Calculated properties

Q: What does r2SCAN give for a substitutional Zn impurity at the Ti site (ZnTi) in anatase TiO$_{2}$ (charge state 0) (remark: metastable, as the same atoms form a lower defect)?
A: The Bader effective charge of an individual Ti atom at a distance of 3.2 Å from the defect center is 2.29 e, the average partial charge from Bader analysis of 3 titanium atoms 3.7 Å away from the defect center is 2.33 e, the average partial charge from Bader analysis of 2 oxygen atoms 3.8 Å away from the defect center is -1.17 e and the Bader effective charge of an individual O atom at a distance of 4.0 Å from the defect center is -0.68 e.